First-principles data

β-phase Si3N4(0001) with 6.0 nm⁻² NH2 and 6.0 nm⁻² NH, with 6.0 nm⁻² NH2 exchanged for Br, 1.50 nm² cell by r²SCAN+rVV10 (remark: from a provisional projection) -> average Si-N back-bond ICOHP before surface modification (bonds that stay intact, surface Si that receives 1 added Br) -8.21 eV, mean ICOHP of remaining silicon–nitrogen back bonds after the modification at surface Si attached to 1 added Br -8.15 eV